{"formula": "low-cristobalite SiO2(101) (single-silanol coverage: 4.9 nm⁻²)", "case": "band of the O-H stretch of weakly hydrogen-bonded OH bonded to Si (the higher in wavenumber of 2 such; 2 modes per cell) at the reacting site after the step Sn-O-H* + HfCl4 → Sn-O-HfCl3* + HCl (earlier: SnCl4 binds at O-H and loses Cl as HCl, then H2O replaces the grafted group's Cl with OH, releasing HCl (three times)), 1.6 nm² supercell", "xc": "r2SCAN+rVV10", "remark": "such values missed their lab check in r2SCAN+rVV10; the product may have lower forms", "harmonic wavenumber (intensity-weighted mean) [cm-1]": 3762, "harmonic wavenumber with D in place of H [cm-1]": 2740}